Compound & Space group & System & Method & Result \\
\hline
BeCd3S2Se2 & P3m1 & +1% biaxial strain in the (11-20) plane & DFT-PBE & calculated Eg^dir 0.833 eV \\
tetragonal Pb2HfTiO6 & #123 & - & DFT-PBE & formation energy -2.36 eV/atom \\